Simulation summary

Formula  Symmetry  Case  Method  Remark  Result
TS2 of the aqueous WO<sub>2</sub>(OH)-OWO<sub>2</sub>OH + F⁻ reaction (W–O cleavage, cluster model of WO<sub>3</sub>)  -  3 further explicit waters, etchant at 1 mol/L, a path on which the metal first binds the new group; at this point: H transfer  B3LYP-D4/C-PCM  -  W-O distance (bond to the leaving group) 2.238 Å; magnitude of the imaginary frequency 711 cm-1
Sc<sub>2</sub>Ni<sub>2</sub>In  P4/mbm, No. 127  r2SCAN-relaxed structure  LAK  -  ballistic conductance per area (across the (001) plane) 0.526 ×10¹⁵ S/m²; ballistic conductance per area (across the (100) plane) 0.287 ×10¹⁵ S/m²; ballistic conductance per area (across the (110) plane) 0.278 ×10¹⁵ S/m²; ballistic conductance per area (across the (101) plane) 0.523 ×10¹⁵ S/m²; ballistic conductance per area (across the (111) plane) 0.506 ×10¹⁵ S/m²
near-interface oxygen vacancy in a-SiO<sub>2</sub>/a-InGaZnO<sub>4</sub>, structural model 2  -  2.3 Å into the amorphous InGaZnO4 from interface 1, total charge +2, reaction: H in the O vacancy + H on a nearby anion → the vacancy + H2  DFT (r2SCAN)  one path at one site in one model; an end point may not be fully relaxed; may include a change elsewhere in the stack; the path dips below its end; the reactants have a lower arrangement; not checked against measurements  reaction energy (final less initial state) 0.94 eV
HfO2/SiO2 on Si0.5Ge0.5(001) strained to Si  -  mean line of the regular Ge atoms inside the Si0.5Ge0.5 in a stack  PBEsol ΔSCF on HSE06 geometries  one small model of the interface; the alloy is an ordered stand-in  difference of the Ge 2p binding energy from that of gaseous GeH4 (the solid's counted from the valence band maximum of Si0.5Ge0.5, and the gas's from the vacuum level) -7.41 eV
W(110) with 5.3 Cl/nm² on the terrace  -  etch step *WCl5 + *Cl → WCl6(g) (the W is an adatom, and takes Cl from the terrace), lateral cell area of 1.13 nm²  transition-state theory on rev-vdW-DF2//r²SCAN+rVV10  not checked against measurements; a higher saddle may lie on the way; the products lie above the transition state  log10 of the rate constant of crossing the barrier in s⁻¹ (from the start of the path, 25 °C) -33.7; log10 of the rate constant of crossing the barrier in s⁻¹ (from the start of the path, 250 °C) -13.5; log10 of the rate constant of crossing the barrier in s⁻¹ (from the start of the path, 600 °C) -2.8
C/Ta(110)  -  C coverage 1.6 atoms/nm², lowest-energy site  rev-vdW-DF2  -  height of C above the clean surface's top atoms 0.33 Å; distance from C to the nearest Ta 2.05 Å; Bader charge of C -1.63 e
interstitial H in amorphous In-Ga-O with an In/Ga atomic ratio of 3/1  -  model 1 (180 atoms/cell)  r²SCAN + transition-state theory  a learned potential made the glass; the activation energy is too high, to judge by measurements  activation energy of the defect's diffusivity (charge +1, 100 to 400 °C) 1.34 eV; log10 of the diffusivity's Arrhenius prefactor in cm²/s (charge +1, 100 to 400 °C) -0.9
an isolated pair of neutral Ti and Au atoms  -  lowest electronic state found, relative to the separate atoms  scalar-relativistic MP2  not checked against measurements  interaction energy (1 Å apart) 155.6 eV; interaction energy (1.1 Å apart) 97.28 eV; interaction energy (1.2 Å apart) 61.08 eV; interaction energy (1.3 Å apart) 38.41 eV; interaction energy (1.4 Å apart) 23.87 eV; interaction energy (1.5 Å apart) 14.58 eV